Simulation summary

When an ordered monolayer of the carboxylic acid C7H6O2 (R-COOH → RCOO* + H*, R = phenyl, H* on a surface anion) on bare monoclinic HfO2(-111) is calculated with rev-vdW-DF2 (remark: not checked against measurements; a small difference, which magnifies errors), the reaction energy per added molecule (on going from 2.29 to 4.58 per nm², negative if favourable) is -2.0 eV.
When an inhibitor layer of butanal (bound by butanal → C4H8O*) on a-Al₂O₃ with an OH site density of 7.2 sites/nm² (1.11 nm² cell) is calculated with r2SCAN+rVV10 (remark: this method missed its lab check on layers' densities and losses; one patch of a glass that a learned potential made; the slab has a lower form; this layer may not form), the reaction energy per added molecule (from 0 to 0.9 per nm²) is -0.81 eV, the reaction energy per added molecule (from 0.9 to 1.8 per nm²) is -0.89 eV, the reaction energy per added molecule (from 1.8 to 2.7 per nm²) is -0.51 eV, the reaction energy per added molecule (from 2.7 to 3.6 per nm²) is -0.87 eV, the reaction energy per added molecule (from 3.6 to 4.5 per nm²) is -1.09 eV and the reaction energy per added molecule (from 4.5 to 5.4 per nm²) is 0.66 eV.
We ran RPBE//r2SCAN+rVV10 on an inhibitor layer of pivalic acid (bound by tBuCOOH → C5H9O2* + ½ H2) on bare Cu(111) (1.48 nm² cell) (remark: r2SCAN+rVV10 missed its lab check on layers' densities and losses) and found that its reaction energy per added molecule (from 0 to 0.7 per nm²) is 0.20 eV, its reaction energy per added molecule (from 0.7 to 1.3 per nm²) is 0.55 eV, its reaction energy per added molecule (from 1.3 to 2 per nm²) is 0.42 eV, its reaction energy per added molecule (from 2 to 2.7 per nm²) is 0.36 eV, its reaction energy per added molecule (from 2.7 to 3.4 per nm²) is 1.82 eV and its reaction energy per added molecule (from 3.4 to 4 per nm²) is 3.81 eV.
We ran optB88-vdW//r2SCAN+rVV10 on an inhibitor layer of 1-hexyne (bound by BuCCH → C6H9* + ½ H2) on bare Mo(110) surface (1.54 nm² cell) (remark: r2SCAN+rVV10 missed its lab check on layers' densities and losses) and found that its reaction energy per added molecule (from 0 to 0.7 per nm²) is -3.56 eV, its reaction energy per added molecule (from 0.7 to 1.3 per nm²) is -3.64 eV, its reaction energy per added molecule (from 1.3 to 2 per nm²) is -3.55 eV, its reaction energy per added molecule (from 2 to 2.6 per nm²) is -3.49 eV, its reaction energy per added molecule (from 2.6 to 3.3 per nm²) is -3.27 eV and its reaction energy per added molecule (from 3.3 to 3.9 per nm²) is -3.15 eV.
We ran r2SCAN+rVV10 on rev-vdW-DF2 geometries on an ordered monolayer of the silanetriol C12H25F3O3Si (O-H* + R-Si(OH)3 → O-Si(OH)2R* + H2O, R = 12,12,12-trifluorododecyl) on α-quartz SiO₂(0001) slab with a geminal hydroxyl coverage of 9.7 OH/nm² (remark: not checked against measurements; the silanes aren't cross-linked; a small difference, which magnifies errors; at one density or more, includes a rearrangement of the surface) and found that its reaction energy per added molecule (on going from 3.25 to 4.87 per nm², negative if favourable) is -1.5 eV.
We ran ωB97M-V//r2SCAN+rVV10 on an inhibitor layer of pyridine (bound by pyridine + H* → C5H6N*) on model native oxide of W: a-WO₃, 4.1 OH nm⁻² (1.46 nm² cell) (remark: r2SCAN+rVV10 missed its lab check on layers' densities and losses; one more molecule would fit; one patch of a glass that a learned potential made; this layer may not form) and found that its reaction energy per added molecule (from 0.7 to 1.4 per nm²) is -0.97 eV and its reaction energy per added molecule (from 1.4 to 2 per nm²) is -0.97 eV.
We ran rev-vdW-DF2//r2SCAN+rVV10 on an inhibitor layer of (dimethylamino)trimethylsilane (bound by SiMe3(NMe2) → SiC3H9* + C2H6N*) on (2×2)-O/Ru(0001) with 1/4 ML of O at hcp sites (1.76 nm² cell) (remark: r2SCAN+rVV10 missed its lab check on layers' densities and losses) and found that its reaction energy per added molecule (from 0 to 0.6 per nm²) is -1.96 eV, its reaction energy per added molecule (from 0.6 to 1.1 per nm²) is -1.83 eV and its reaction energy per added molecule (from 1.1 to 1.7 per nm²) is -0.87 eV.
We ran r2SCAN+rVV10 on an inhibitor layer of pivalic acid (bound by tBuCOOH → C5H9O2* + ½ H2) on TiN (100), bare (1.78 nm² cell) (remark: this method missed its lab check on layers' densities and losses; its electronic state is in doubt) and found that its reaction energy per added molecule (from 0 to 0.6 per nm²) is -2.63 eV, its reaction energy per added molecule (from 0.6 to 1.1 per nm²) is -2.69 eV, its reaction energy per added molecule (from 1.1 to 1.7 per nm²) is -2.74 eV, its reaction energy per added molecule (from 1.7 to 2.2 per nm²) is -2.78 eV, its reaction energy per added molecule (from 2.2 to 2.8 per nm²) is -2.82 eV and its reaction energy per added molecule (from 2.8 to 3.4 per nm²) is -2.32 eV.
We ran rev-vdW-DF2 on an ordered monolayer of the alkyne C12H5F17 (R-C≡CH → RCC* + ½ H2, R = 1H,1H,2H,2H-perfluorodecyl) on pristine W(110) (remark: not checked against measurements; a small difference, which magnifies errors) and found that its reaction energy per added molecule (on going from 2.36 to 2.83 per nm², negative if favourable) is -4.1 eV and its reaction energy per added molecule (on going from 2.83 to 3.54 per nm², negative if favourable) is -5.3 eV.
We ran r2SCAN+rVV10 on rev-vdW-DF2 geometries on an ordered monolayer of the amine C12H27N (R-NH2 → RNH2*, R = dodecyl) on unmodified Cu₂O (111) surface (remark: not checked against measurements; a non-stoichiometric surface may be more stable; a small difference, which magnifies errors; at one density or more, not every molecule is bonded to the surface; at one density or more, includes a rearrangement of the surface) and found that its reaction energy per added molecule (on going from 3.23 to 4.84 per nm², negative if favourable) is -1.7 eV.
When an ordered monolayer of the phosphonic acid C2H7O3P (R-PO(OH)2 → RPO3H* + H*, R = ethyl, H* on a surface anion) on clean (101) facet of anatase-phase TiO₂ is calculated with BEEF-vdW on rev-vdW-DF2 geometries (remark: not checked against measurements; a small difference, which magnifies errors), the reaction energy per added molecule (on going from 2.58 to 3.45 per nm², negative if favourable) is -1.9 eV.
When an ordered monolayer of the phosphonic acid C8H19O3P (R-PO(OH)2 → RPO3H* + H*, R = octyl, H* on a surface anion) on bare wurtzite ZnO(10-10) is calculated with rev-vdW-DF2 (remark: not checked against measurements; a small difference, which magnifies errors; at one density or more, protons moved, so the layer isn't quite the equation's product), the reaction energy per added molecule (on going from 2.39 to 2.98 per nm², negative if favourable) is -3.9 eV.
When an ordered monolayer of the phosphonic acid C10H6F17O3P (R-PO(OH)2 → RPO3H* + ½ H2, R = 1H,1H,2H,2H-perfluorodecyl) on pristine Au(111) is calculated with rev-vdW-DF2 (remark: not checked against measurements; without the herringbone reconstruction; a small difference, which magnifies errors), the reaction energy per added molecule (on going from 2.29 to 2.75 per nm², negative if favourable) is -1.3 eV and the reaction energy per added molecule (on going from 2.75 to 3.43 per nm², negative if favourable) is -1.1 eV.